First-principles data

We ran r²SCAN+rVV10 on MoO2Br2 adsorbed on a full inhibitor layer of acetylacetone (enol) (bound by Hacac → C5H7O2* + ½ H2; 3.3 per nm²), less one molecule per cell, on bare Mo(110) (1.54 nm² cell) and found that its min. d(Mo···Mo) between adsorbate and surface is 2.52 Å.